Formula	Symmetry	System	Functional	Remark	Result	expt.
cubic AgLi3F4	Pm-3m, cubic	-	r2SCAN meta-GGA	-	D_calc 3.750 g/cm3; ⟨dNN⟩ 2.246 Å; a 4.492 Å; Li–neighbour distance averaged over the 6 closest atoms 2.246 Å; Ag–neighbour distance averaged over the 6 closest atoms 2.246 Å	-
orthorhombic Ba4SbS2	Cmcm, orthorhombic	(110) surface plane, 8.9 Å film	HSE06 hybrid DFT	-	calculated Eg 0.19 eV	-
TiZr2HfS8	-	neutral S-site vacancy (site 8 of 8) in a sheet, 36-atom cell	r²SCAN+D3(BJ)	-	calculated largest energy gap near the Fermi level 1.298 eV; calculated highest occupied to lowest unoccupied eigenvalue gap 0.000 eV	-
LaSc2Zn	P4/mmm	Lu substituting for Sc, 1 in 16	optPBE-vdW	doubtful: it includes the strain energy of another functional's geometry	ΔE_sub 0.03 eV	-
hexagonal Y2TeS	P6_3/mmc, hexagonal	-	DFT-LDA	-	electronic density of states near the Fermi level (within about 0.2 eV) 0.282 states/eV per atom	-
monoclinic Co8Fe	C2/m, monoclinic	-	HISS	-	magnetic moment per atom 2.01 μB per atom	-
rhombohedral BiSrBaSbO6	R3, rhombohedral	-	HSE06 hybrid DFT	-	calculated largest energy gap near the Fermi level 3.144 eV; calculated highest occupied to lowest unoccupied eigenvalue gap 3.144 eV	-
tetragonal Ga2ZnV	I-4m2, tetragonal	(100) surface plane, 3.6 Å film	DFT-LDA	doubtful: it includes the strain energy of another functional's geometry	surface energy 2.19 J/m²	-
tetragonal RhMnTiHf	P4mm, tetragonal	(110) surface plane, 6.5 Å film	r²SCAN+rVV10	doubtful	WF 4.24 eV	-
tetragonal AuPd4Ba2Ge3	P-4m2, tetragonal	Zn-on-Au substitution, 1 in 4	optPBE-vdW	doubtful: it includes the strain energy of another functional's geometry	ΔE_sub -0.30 eV	-
trigonal Ni2H	P-3m1, trigonal	-	r2SCAN meta-GGA	-	electronic density of states near the Fermi level (within about 0.2 eV) 1.161 states/eV per atom; mean magnitude of the group velocity on the Fermi surface 2.184 10⁵ m/s; electron spin polarization in an energy window around EF -68.82 %; maximum site-projected spin moment 0.390 μB	-
orthorhombic ZrSSe	Pnma, orthorhombic	(010) surface plane, 3.8 Å film	r2SCAN meta-GGA	-	calculated minimum direct band gap 1.844 eV	-
monoclinic NiCo4Ru3Fe2	Pm, monoclinic	-	DFT-LDA	doubtful: it includes the strain energy of another functional's geometry	ΔHf 0.17 eV per atom	-
tetragonal InSc2N3	P4/nmm, tetragonal	(100) surface plane, 9.6 Å film	HSE06 hybrid DFT	-	surface energy 2.47 J/m²	-
rhombohedral Al3In3PAs5	R3, rhombohedral	neutral interstitial Al, 24-atom cell, from the pure elements	r2SCAN meta-GGA	-	E_form 2.91 eV	-
Cu2O	Cmcm	(100) surface, 11.0 Å film	HSE06 hybrid DFT	-	calculated minimum direct band gap 2.292 eV	bulk Cu2O (Pn-3m): band gap 2.1 eV (298 K)
monoclinic InTlK2O4	P2/m, monoclinic	neutral In-on-Tl antisite defect, 32-atom cell	DD-r²SCANH	-	calculated largest energy gap near the Fermi level 3.665 eV; calculated highest occupied to lowest unoccupied eigenvalue gap 3.665 eV	-
tausonite (STO)	-	Cu-on-Ti substitution, 1 in 7	DFT (PBEsol)	doubtful	ΔE_sub 9.84 eV	-
PdLaSb2	-	slab model of the (100) surface, about 9 Å thick, with As for the outermost Sb	rev-vdW-DF2	-	WF 3.78 eV	-
CuIn2Se3Cl	Cm	(010) surface, 4.1 Å film	DFT-LDA	doubtful: it includes the strain energy of another functional's geometry	surface energy 0.45 J/m²	-
tetragonal Al4Ag3AuSr2	P-4m2, tetragonal	neutral interstitial Sr, 30-atom cell	DFT (PBEsol)	-	electronic density of states near the Fermi level (within about 0.4 eV) 0.438 states/eV per atom	-
tetragonal CdPd5P	P4/mmm, tetragonal	-	DFT (PBEsol)	-	electronic density of states near the Fermi level (within about 0.4 eV) 0.423 states/eV per atom	-
tetragonal CdBa2	I4/mmm, tetragonal	(110) surface plane, 14.8 Å film	HSE06 hybrid DFT	-	WF 2.51 eV	-
triclinic AlGaMgSe2STe	P1, triclinic	-	r2SCAN meta-GGA	-	compression modulus 38 GPa	-